Simulation summary

When a vacancy of S beside a vacancy of S in the same plane in free-standing monolayer 1T-SnS2 is calculated with rev-vdW-DF2 (remark: a carrier spreads over the cell; the same atoms are lower as another defect; such values missed their lab check), the (+/0) CTL above the VBM is 0.86 eV, the (+/0) CTL below the CBM is 0.62 eV and the ε(+1/0) − E_vac is -6.08 eV.

We ran PBE0-D3(BJ)//ωB97X-D3(BJ) on the gas-phase electron-impact dissociative ionization ReH + e⁻ → Re⁺ + H + 2e⁻ (remark: not checked against measurements) and found that its thermodynamic threshold energy at 0 K is 9.68 eV.

When an O atom (bonded to 3 In; 2.77 Å from the defect) at an O vacancy holding one H (charge +1; as H on metal; the missing O was bonded to 1 Ga and 2 Zn; nearest metals Ga at 1.9 Å, Zn at 2.0 Å, Zn at 2.3 Å, In at 3.0 Å and Ga at 3.4 Å) in a-InGaZnO (In:Ga:Zn = 5:1:3) is calculated with LAK on r2SCAN geometries (remark: such values missed their lab check; a learned potential made the glass), the C_Q(¹⁷O) is 5.10 MHz.

When ion-pair dissociation of gaseous PdH into Pd⁺ and H⁻ by electron impact is calculated with PBE0-D3(BJ)//ωB97X-D3(BJ) (remark: not checked against measurements; includes a large, rough spin-orbit shift), the thermodynamic threshold energy at 0 K is 10.00 eV.